{"formula": "(100)-oriented orthorhombic V₂MoB₄ surface", "sg": "Immm, orthorhombic", "case": "t_film = 4.5 Å", "xc": "r2SCAN+SOC", "remark": "doubtful: it includes the strain energy of another functional's geometry", "surface formation energy [J/m^2]": 3.52}
{"formula": "(112̄0)-oriented trigonal ZrNbCAs surface", "sg": "P3̄m1, trigonal", "case": "t_film = 8.4 Å", "xc": "BEEF-vdW", "remark": "doubtful: it includes the strain energy of another functional's geometry", "surface formation energy [J/m^2]": 2.21}
{"formula": "(001)-oriented tetragonal ScTiSi surface", "sg": "P4/nmm, tetragonal", "case": "t_film = 21.5 Å", "xc": "optPBE-vdW", "surface formation energy [J/m^2]": 1.12}
{"formula": "W4Mo4Cr", "sg": "Fmmm", "case": "(010) surface, 18.7 Å film", "xc": "SG4", "remark": "doubtful: it includes the strain energy of another functional's geometry", "surface formation energy [J/m^2]": 3.68}